Simulation summary

At the r2SCAN level, the (1 1 0) surface plane of Ta4N5 (I4/m) (terminated by TaN over TaN) shows a work function of 3.2 eV.

According to r2SCAN, the (10-10) surface plane of ErPdSn (P-62m) (terminated by a half layer of ErPdSn over Sn) has a work function of 4.1 eV.

According to r2SCAN, the (1 0 1) surface plane of MnAu2 (I4/mmm) (terminated by a half layer of Au over Au) has a work function of 4.7 eV.

According to r2SCAN, the (110) surface of EuAl2 (Fd-3m) (ending in EuAl over Al) has a work function of 3.0 eV.

At the r2SCAN level, the (1 0 0) surface plane of β′-AgZn (Pm-3m) (terminated by Ag over Zn) shows a work function of 4.2 eV.

According to r2SCAN, the (0001) surface plane of μ-Ta6Fe7 (terminated by Ta over 3 Fe) has a work function of 3.5 eV.

According to r2SCAN+rVV10, the (1 0 1) surface plane of In2SnSe (I-42d) (terminated by Sn over In and Sn) has a work function of 4.6 eV.

At the r2SCAN level, the (0 1 0) surface plane of YScAu6 (Pmm2) (terminated by 2 Au over ScAu) shows a work function of 5.0 eV.

At the r2SCAN level, the (1 1 1) surface plane of HoPt2 (Fd-3m) (terminated by a half layer of Ho over Pt) shows a work function of 3.9 eV.

At the r2SCAN level, the (111) surface of GdV2Al20 (Fd-3m) (ending in Gd over 3 Al) shows a work function of 3.9 eV.

At the r2SCAN level, the (1 3 0) surface plane of LuNiSn4 (Cmmm) (terminated by a half layer of Sn over Sn and Sn) shows a work function of 4.4 eV.

At the r2SCAN level, the (1 0 0) surface plane of ScMnRh2 (P4/mmm) (terminated by ScRh over MnRh) shows a work function of 4.1 eV.

According to r2SCAN, the (101) surface of Pt4Zn3Al (I4/mmm) (ending in Zn over Pt, Zn, Pt and Zn) has a work function of 4.5 eV.

According to r2SCAN, the (100) surface of Ni4Ge3Si (Pm) (ending in half a plane of Ge over Ni) has a work function of 4.8 eV.

At the r2SCAN+rVV10 level, the (103) surface of Ce2Sb (I4/mmm) (ending in Ce over Sb) shows a work function of 3.3 eV.

At the r2SCAN level, the (0 0 1) surface plane of NbP2 (C2/m) (terminated by a half layer of P over Nb) shows a work function of 4.3 eV.